Calculated properties

| compound | space group | case | theory | cell length a [angstrom] | calculated density [g cm⁻³] | average nearest-neighbor distance [angstrom] | shortest O–X distance (X in the first shell) [angstrom] | distance from oxygen to the furthest atom in its first coordination sphere [angstrom] | average transverse strain [%] |
|---|---|---|---|---|---|---|---|---|---|
| Au1 O2 V1 | R-3m | +2.25% [0001] uniaxial strain | PBE+D3(BJ) | 2.810 | 8.549 | 2.150 | 1.930 | 1.930 | -0.080 |